crystal; space group; case; theory; result
Ag₂ZrCl₆; R3̄; +1% biaxial strain in the (0001) plane; LDA; "total energy per atom referenced to zero strain 0.586 meV per atom; average in-plane stress (tensile positive) 0.417 GPa"
magnesium boronitride; P4/mmm; +1.5% biaxial strain in the (001) plane; rMS-RPBEl; "total energy per atom referenced to zero strain 3.553 meV per atom; average in-plane stress (tensile positive) 3.674 GPa"
BeAg₂SnTe₄; I4̄2m; +2.25% shear strain between [100] and [001]; PET-OMAD-S (machine-learned potential); "total energy per atom referenced to zero strain 0.971 meV per atom; shear stress τ 0.464 GPa"
bcc molybdenum; -; +1% uniaxial strain along [110]; PET-OMat-S (machine-learned potential); "total energy per atom referenced to zero strain 1.271 meV per atom; uniaxial stress (tension positive) 2.607 GPa"
ordered Sc₀.₂₅Ga₀.₅Al₀.₂₅N; P4̄m2; -3% biaxial strain in the (110) plane; optB88-vdW; "total energy per atom referenced to zero strain 15.35 meV per atom; average in-plane stress (tensile positive) -6.967 GPa"
MgCdHg3S5; R3m; -4.5% biaxial strain in the (10-10) plane, other dimensions held; PBEsol+D3(BJ); "total energy per atom referenced to zero strain 44.70 meV per atom; average in-plane stress (tensile positive) -6.379 GPa"
D022 TaPd₃; -; +1.2% uniaxial strain along [100]; PET-MAD-S 1.6 (machine-learned potential); "total energy per atom referenced to zero strain 0.965 meV per atom; uniaxial stress (tension positive) 1.654 GPa"
1T-HfS2; P-3m1; +1.5% biaxial strain in the (0001) plane; LDA; "total energy per atom referenced to zero strain 4.611 meV per atom; average in-plane stress (tensile positive) 2.505 GPa"